## perovskite BaTiO3 with 2 Sr for Ba and 2 Zr for Ti in 8 formula units, one quasi-random cell, stress-free, space group Cm
r²SCAN+rVV10 results
remark: not checked against measurements
O weight at the valence band maximum (VBM): 0.99
fraction of Ti character at the bottom of the conduction band: 0.82
fraction of Zr character at the bottom of the conduction band: 0.09
fraction of O character at the bottom of the conduction band: 0.06

## BaZrO<sub>3</sub> (perovskite, 8 f.u.) with Ba-for-Zr substitution (×1) and O vacancy (×1), most favorable arrangement found, P1 symmetry, no external stress
r²SCAN+rVV10 results
remark: not checked against measurements
O weight at the valence band maximum (VBM): 0.87
Ba weight at the valence band maximum (VBM): 0.08
Zr weight at the valence band maximum (VBM): 0.05
fraction of Zr character at the bottom of the conduction band: 0.90
fraction of Ba character at the bottom of the conduction band: 0.06

## perovskite SrHfO3 with 6 Sn for Hf in 8 formula units, one quasi-random cell, stress-free, space group P-1
r²SCAN+rVV10 results
remark: not checked against measurements
O weight at the valence band maximum (VBM): 0.95
fraction of O character at the bottom of the conduction band: 0.43
fraction of Sn character at the bottom of the conduction band: 0.40
fraction of Hf character at the bottom of the conduction band: 0.12
fraction of Sr character at the bottom of the conduction band: 0.05